According to r2SCAN meta-GGA, orthorhombic Ba₂Sr₃Ca₆ (Immm, no. 71) has a volume of 52 Å³ per atom.
At the r2SCAN meta-GGA level, tetragonal GdYbV₂O₈ (I4̄m2, no. 119) shows a volume of 13 Å³ per atom.
According to r2SCAN meta-GGA, monoclinic Li₄BeF₆ (Cc, no. 9) has a volume of 10 Å³ per atom.
According to r2SCAN meta-GGA, trigonal HfTa₃Cr₈ (P3m1, no. 156) has a volume of 14 Å³ per atom.
According to r2SCAN+rVV10, orthorhombic Fr₂Rh₃S₄ (Fmmm, no. 69) has a volume of 26 Å³ per atom.
According to r2SCAN meta-GGA, Mn3NiAs4 (P2/m) has a volume of 16 Å³ per atom.
At the r2SCAN meta-GGA level, monoclinic La₅Ni₂ (C2/c, no. 15) shows a volume of 29 Å³ per atom.
At the r2SCAN+rVV10 level, orthorhombic Ba₂CdUS₅ (Cmc2₁, no. 36) shows a volume of 27 Å³ per atom.
According to r2SCAN meta-GGA, cubic Cs₂KCrH₆ (Fm3̄m, no. 225) has a volume of 18 Å³ per atom.
At the r2SCAN meta-GGA level, monoclinic Sr₂Zn₂Ga (C2/m, no. 12) shows a volume of 27 Å³ per atom.
At the r2SCAN meta-GGA level, CaCu7O12 (Im-3) shows a volume of 9 Å³ per atom.
According to r2SCAN meta-GGA, cubic LaPtSi (P2₁3, no. 198) has a volume of 22 Å³ per atom.